Calculations on Sn₂ZnF₆ (Immm, #71) with PET-MAD-S 1.6 (machine-learned potential) (remark: doubtful: it includes the strain energy of another functional's geometry) yield an E_form of -2.37 eV/atom.